Simulation summary

1. B3 C1 Nb5 (Cmcm): PBEsol, Reuss's bound at 300 K PBEsol Reuss bulk modulus K_R at 300 K 252.3 GPa
2. ZrAs (Fm-3m): PBEsol, Reuss's bound at 300 K PBEsol Reuss bulk modulus K_R at 300 K 124 GPa
3. Ti5ZnBi3 (P63/mcm): PBEsol, Reuss's bound at 300 K PBEsol Reuss bulk modulus K_R at 300 K 106.9 GPa
4. La1 O1 P1 Ru1 (P4/nmm): PBEsol, Reuss's bound at 300 K PBEsol Reuss bulk modulus K_R at 300 K 106 GPa
5. Ba1 H1 Hg1 Sb1 (P3m1): PBEsol, Reuss's bound at 300 K PBEsol Reuss bulk modulus K_R at 300 K 36.5 GPa
6. H6 Hf1 Ni2 Sc1 (Amm2): PBEsol, Reuss's bound at 300 K PBEsol Reuss bulk modulus K_R at 300 K 133 GPa
7. Al3 Sb4 Zn1 (P-43m): PBEsol, Reuss's bound at 300 K PBEsol Reuss bulk modulus K_R at 300 K 51 GPa
8. Ni3B (trinickel boride) (Pnma): PBEsol, Reuss's bound at 300 K PBEsol Reuss bulk modulus K_R at 300 K 242.5 GPa